Simulation summary

When inverse spinel magnesium orthostannate (space group Imma, orthorhombic) (bands: hse06, direction: fastest, kelvin: 300, field: 100, length: 50) is calculated with ensemble Monte Carlo (on r2SCAN's valleys corrected by HSE06), the electron peak velocity v_peak is 2.47 10⁷ cm/s, the field E at which electron v_d reaches 90% of v_max is 440 kV/cm, the electric field at peak electron drift velocity is 600 kV/cm, the drop in electron drift velocity from its peak to its value at twice the peak field is 26 %, the electron v_d (100 kV/cm) is 1.22 10⁷ cm/s and the average electron energy at 100 kV/cm is 0.055 eV.

We ran ensemble Monte Carlo (on r2SCAN's valleys corrected by HSE06) on MgGeSe₃ (space group Pm, monoclinic) (bands: hse06, direction: fastest, kelvin: 300, field: 100, length: 50) (remark: with couplings borrowed from higher states) and found that its electron peak velocity v_peak is 1.16 10⁷ cm/s, its field E at which electron v_d reaches 90% of v_max is 80 kV/cm, its drop in electron drift velocity from its peak to its value at twice the peak field is 14 %, its electron v_d (100 kV/cm) is 1.13 10⁷ cm/s, its average electron energy at 100 kV/cm is 0.144 eV and its transient electron drift velocity averaged over the initial 50 nm at 100 kV/cm is 1.18 10⁷ cm/s.